Simulation summary

- cubic Cu (Fm-3m), bound vacancy–nitrogen pair, N adjacent to 5 Cu: PBEsol on rescaled r²SCAN geometries (remark: not checked against measurements) Eb of interstitial N to the vacancy (no ZPE, Eb > 0 for attraction) 0.39 eV, trapping energy of interstitial nitrogen at the vacancy (positive if trapping is favourable, including r2SCAN zero-point energy) 0.40 eV
- Cu2O(100) with 5.6 bridging OH per nm² (a model of copper's native oxide), carrying the product of O-H* + Ru(PhEt)(Et-chd) → O-Ru(PhEt)(Et-chd·H)*, reaction Ru(PhEt)(Et-chd·H)* + H2 → RuH(PhEt)(Et-chd·H)* + H* (with that H on an atom that held the fragment), in-plane cell area 1.43 nm²: r²SCAN+rVV10 qB(reacting O, TS) from Bader charge analysis -1.10 e, qB(reacting Ru, TS) from Bader charge analysis 0.83 e